Calculated properties

r2SCAN+rVV10//rev-vdW-DF2 run on the reaction TiCl4(g) + 3 SiH3N(CH3)2(g) → TiSi(s) + 3 CH3NCH2(g) + 2 SiCl2(g) + 6 H2(g) (remark: this method missed its lab check, putting depositions too far uphill) finished: electronic reaction energy = 8.29 eV, reaction free energy with each gas at 1 bar (200 °C) = 3.21 eV, reaction free energy with each gas at 1 bar (300 °C) = 2.31 eV, reaction free energy with each gas at 1 bar (400 °C) = 1.41 eV
r2SCAN+rVV10 run on (010) face of orthorhombic NiSi (Pnma, b shortest), initially bare, with sulfur adsorbed at an areal density of 10.6 atoms nm⁻², A = 1.13 nm² per surface cell (remark: a rebuilt layer, which a real surface needn't reach; the starting surface has a lower form) finished: number of broken back bonds in the cell = 16
HSE06 on r2SCAN geometries run on amorphous In-Ga-Zn oxide (In:Ga:Zn = 3:2:1), Zn atom (bonded to 4 O; 3.03 Å from the defect) at interstitial H (charge -1; as H on metal; nearest metals In at 1.8 Å, In at 1.9 Å, Zn at 3.0 Å, In at 3.2 Å and Ga at 3.2 Å) (remark: such values missed their lab check; a learned potential made the glass; usually not the lowest form at this charge; includes a lasting rearrangement of the glass) finished: quadrupole coupling C_Q of ⁶⁷Zn = 6.5 MHz
PBEsol on rescaled r2SCAN geometries run on excess argon atom in a-Ta₃₆Si₁₄N₅₀, averaged over supercells, no ZPE correction (remark: not checked against measurements; the glass itself settled at a site, which makes this unsure; a most stable site has a host atom moved to another place, and a lower one may have been missed; a learned potential made the glass) finished: solution energy at the most stable site (per atom, from Ar gas) = 2.33 eV
PBEsol run on α-cristobalite SiO2(101) with 4.9 single silanols per nm², band of the bend of OH bonded to Si (mixed with the Si-O stretch of OH bonded to Si; motion of the slab's own bonds; the higher in wavenumber of 2 such; 4 modes per cell) at the reacting site before the step O-SiMe3* + Al2Me6 → O-Al2Me5* + SiMe4 (earlier: SiMe3(NMe2) binds at O-H and loses NMe2 as HNMe2), 1.6 nm² cell (remark: such values missed their lab check in r2SCAN+rVV10) finished: harmonic wavenumber (intensity-weighted mean) = 992 cm-1
r2SCAN+rVV10//rev-vdW-DF2 run on dissociation of adsorbed H₂O into adsorbed OH and H on PF₃-precovered Mo(110) (3.6 PF₃ per nm²), lateral cell area: 1.12 nm² (remark: the same calculation in rev-vdW-DF2 missed its lab check on clean surfaces' barriers; any barrier to entering the layer is left out) finished: energy of the transition state relative to the gas-phase reactant = -0.53 eV
RPBE on r2SCAN geometries run on tetragonal AlTiN₂ in I4₁/amd, no. 141, vacancy-mediated migration of bismuth, ordered alloy, substitutional on the N site, paired with a N vacancy (remark: the same calculation in r2SCAN missed its lab check; diffusion in real samples may be far faster) finished: activation energy of diffusion with equilibrium vacancies (against N2) = 5.20 eV
B3LYP-D4/C-PCM run on third saddle point on the path by which the OH⁻ anion cleaves the Si–N bond of the silicon nitride model compound Si(OH)₃-NHSiH₃ in water, 1 further explicit water, etchant at 1 mol/L, associative path; at this point: Si-N breaks and H transfer finished: Si-N distance (bond to the leaving group) = 2.176 Å, magnitude of the imaginary frequency = 777 cm-1
r2SCAN+rVV10 run on (2×1) Ge(100) with one hydrogen atom chemisorbed on each atom of the surface dimers, etch step (*Ge)2(*GeH)GeH + N2O(g) → (*Ge)2GeH-O-*GeH + N2(g) (N2O inserting O into the Ge-Ge dimer bond), 1.28 nm² slab model finished: length of the new Ge-O bond in the product (shorter of two) = 1.80 Å, length of the new Ge-O bond in the product (longer of two) = 1.80 Å
r2SCAN with HSE06 band edges run on GaAl7N8 in Cm, Ag on Al's site, an ordered alloy, on the 2a site with 4 N neighbours at a mean 1.90 Å, in the growth that favours it most, with chemical potentials relative to the elements of 0 eV for Ag and -2.23 eV for Al (remark: not converged with the cell's size; not checked against measurements) finished: formation energy with Fermi level at valence band top (charge +2) = 5.28 eV, formation energy with Fermi level at valence band top (charge +1) = 4.89 eV, formation energy with Fermi level at valence band top (charge 0) = 6.00 eV, formation energy with Fermi level at valence band top (charge -1) = 7.91 eV, formation energy with Fermi level at valence band top (charge -2) = 10.59 eV, formation energy with Fermi level in mid gap = 5.29 eV
r²SCAN run on m-HfO₂, tantalum dopant on a hafnium site neighboring a sulfur dopant on an oxygen site (Ta_Hf–S_O), most favourable atomic arrangement for each defect charge (remark: not checked against measurements) finished: relaxation volume (charge +1, Fermi level at the valence band top) = -0.1 Å³, relaxation volume (charge +1, Fermi level at the conduction band bottom) = 0.8 Å³, slope of the formation energy with tensile biaxial strain in the (001) plane (charge +1, Fermi level at the valence band top) = -193 meV/%, slope of the formation energy with tensile strain under uniaxial stress along [100] (charge +1, Fermi level at the valence band top) = 41 meV/%
RPBE//r2SCAN+rVV10 run on 2×2-reconstructed GaN(0001) surface with N adatoms and H coverage, neutral Sb atom on N's site, lateral cell area of 1.05 nm² (remark: r2SCAN+rVV10 missed its lab check; includes a rearrangement of the surface) finished: segregation energy from the sixth atomic layer to an adatom's place (negative if favourable) = -5.72 eV, segregation energy from the sixth atomic layer to the second atomic layer (negative if favourable) = -6.53 eV, segregation energy from the sixth atomic layer to the fourth atomic layer (negative if favourable) = -0.50 eV
optB88-vdW//rev-vdW-DF2 run on RuH₂(PF₃)₄* → RuH₂(PF₃)₃* + PF₃* on H-precovered, Al-terminated RuAl(100) (13.6 H/nm²), lateral cell area: 1.61 nm² (remark: the same calculation in rev-vdW-DF2 missed its lab check on clean surfaces' barriers; any barrier to entering the layer is left out; only an estimate, as no saddle converged) finished: energy of the transition state relative to the gas-phase reactant = -1.22 eV
BEEF-vdW on rev-vdW-DF2 geometries run on adsorbate-free Pt(111) surface, ordered monolayer of the carboxylic acid C13H10O2 (R-COOH → RCOO* + ½ H2, R = biphenyl-4-yl), areal density 3.75 nm⁻², 1-molecule supercell (remark: not checked against measurements) finished: reaction energy per molecule (from the uncoated surface and the gas, negative if favourable) = -0.37 eV, work function of the uncoated surface = 5.92 eV
r2SCAN+rVV10 run on (NH₂ + H)/GaN(101̄0) at a coverage of one NH₂ on each surface Ga and one H on each surface N, reaction N-Ga(NMe2)2* + NH3 → N-Ga(NH2)(NMe2)* + HNMe2 (co-reactant's ligand exchange; following N-H* + Ga(NMe2)3 → N-Ga(NMe2)2* + HNMe2; the grafted Ga is bonded to one NH and one NH2 of the surface), lateral cell size 0.99 nm² finished: change in the cell's outward dipole (after the step, with any gaseous product gone, from the surface before the step) = 0.30 e Å
r²SCAN run on amorphous ternary oxide containing indium and zinc in a mole ratio of 1 to 5, Zn atom (neighbours O at 1.89 and 1.89 Å; H at 1.60 Å; nearest metal Zn at 2.81 Å; 1.6 Å from the defect) at an O vacancy holding two H (charge 0; as two H on metals; the missing O was bonded to 2 In and 2 Zn; nearest metals Zn at 1.9 Å, In at 2.2 Å, In at 2.5 Å, Zn at 2.7 Å and Zn at 3.6 Å) (remark: not checked against measurements; a learned potential made the glass; with the core hole its sign may differ) finished: initial-state Zn 1s binding-energy shift (relative to its element's mean in the defect-free film) = 1.47 eV, initial-state Zn 1s binding-energy shift (relative to the same atom without the defect) = 0.99 eV